First-principles data

formula & symmetry & system & functional & result \\
\hline
orthorhombic NbPd$_2$Ta & No. 49 & 2/2 SL & HSE & density of states within about 0.4 eV of the Fermi level 0.512 states/eV per atom \\
AsSe$_3$Sn & - & free-standing 2D crystal & HSE06+D3(BJ) & density of states within about 0.2 eV of the Fermi level 0.366 states/eV per atom \\
tetragonal AlCo$_2$FeGaHfIr$_2$ & No. 115 & 1/1 SL & HSE & formation energy -0.79 eV per atom \\
Cd3Hg3S4Se2 & P1 & 1 + 1 superlattice & r2SCAN+rVV10 & formation energy -0.49 eV per atom \\
orthorhombic TaTiW$_2$ & No. 47 & 3/3 SL & r²SCAN & formation energy 0.02 eV per atom \\
Cu3In & Pmmn & - & HISS & density of states within about 0.4 eV of the Fermi level 0.246 states/eV per atom \\
rhombohedral Hf$_2$NZn & No. 166 & - & RPA@r2SCAN & formation energy -0.95 eV per atom \\
cubic AgCuInSc & No. 216 & - & GGA-PBEsol & density of states within about 0.4 eV of the Fermi level 0.386 states/eV per atom; shear modulus (Hill average) 36.39 GPa; Young's modulus (Hill average) 97.87 GPa; elastic constant C11 124.2 GPa; elastic constant C12 95.38 GPa; elastic constant C44 66.48 GPa \\